Mg at the Ir(111)/α-quartz SiO2(0001) coincidence interface with O-terminated SiO2, 0.83 nm² of interface per solute atom, surface cell ratio 13:4, relative rotation 13.9°, residual SiO2 strain -0.4% / -0.4% by r²SCAN (remark: this method missed its lab check; an idealized interface, with no sites tried inside the SiO2; the partner has distorted; a lower, rearranged form isn't counted; the fracture surfaces are metastable; the bare oxygen-rich face may have a lower form) => Rice-Wang change in work of separation per solute atom, solute on the Ir fracture surface (negative if embrittling) 2.18 eV, change in work of separation per unit area (solute on the Ir fracture surface) 0.42 J m-2
Fe at the Σ3 (111)[1-10] symmetric tilt grain boundary in fcc Cu, one solute atom per 0.66 nm² by r²SCAN (remark: only its sign was checked against measurements) => ΔW_sep per solute atom (Rice-Wang), solute at the most stable site of either fracture surface, negative for embrittlement -0.02 eV, Δ(2γ_int), solute at its most stable site on either fracture surface 0.00 J m-2